| formula | space group | system | functional | largest atomic magnetic moment from r²SCAN+U+V [μ_B] |
|---|---|---|---|---|
| CrAsS₃ | C2/m | element: Cr | r²SCAN+U+V (U and V by linear response) | 3.06 |